HSE06-D3(BJ)//r2SCAN+rVV10 with a ωB97M-V cluster correction gives the reaction O-SiH2(NEt2)* + NH2 → O-SiH2(NEtCHMe)* + NH3 (hydrogen abstraction by a radical; following O-H* + SiH2(NEt2)2 → O-SiH2(NEt2)* + HNEt2; the grafted Si is bonded to one O of the surface) on α-cristobalite SiO<sub>2</sub>(101) slab with 4.9 single Si–OH groups per square nanometer of surface (1.63 nm² cell) (remark: not checked against measurements) an adsorption energy before reaction (negative if bound) of -0.39 eV.
PBEsol ΔSCF on r2SCAN+rVV10 geometries gives a C atom (bonded to H, O and 2 C) of intact adsorbed AlMe2(OiPr) on pristine monoclinic HfO<sub>2</sub>(-111) (coverage 0.76 per nm²) (remark: not checked against measurements) a core-level C 1s binding-energy shift (relative to C bonded to H, O and 2 C in gaseous AlMe2(OiPr)) of -0.13 eV.
rev-vdW-DF2 predicts that cod(ads) + O(ads) → cyclo[CCH<sub>2</sub>CH<sub>2</sub>CHCHCH<sub>2</sub>CH<sub>2</sub>CH](ads) + OH(ads) on Ir(100) (cod: 1,5-cyclooctadiene) (remark: not checked against measurements) has a reaction energy (each species adsorbed separately) of -0.27 eV.
DFT-HSE06 predicts that N on O's site next to a vacancy of In in InGaZnO4 in P2/m (Ga and Zn ordered in rows, charge -1, spin 1/2, on the In site with 6 O at a mean 2.19 Å and the O site with 1 Ga and 3 In at a mean 2.15 Å, about C1 symmetry, nucleus: In with 5 O at 2.03 to 2.18 Å, 3.34 Å from the atom with the most spin) (remark: this charge is never the stable one) has a quadrupole coupling eQVzz/h of ¹¹⁵In of 374 MHz, a field-gradient asymmetry η of 0.61, a net spin on the atom (in its Voronoi cell) of 0.003 electrons and a net d spin on the atom (in its PAW sphere) of 0.001 electrons.